DFT results

crystal; case; theory; remark; net Bader charge of the niobium atom under attack [e]; Bader charge of the leaving oxygen [e]
Nb2O5 with an amorphous structure; reaction Nb-O + CH3OH → Nb-OCH3 + H-O of one molecule with one Nb-O bond, Nb–O site (1.8 Å, chosen for a low product energy), molecule absent: attacked Nb bonded to 5 O, leaving O to 2 Nb, angle 142° relative to the bond; r²SCAN+rVV10; a learned potential made the glass; 2.84; -1.09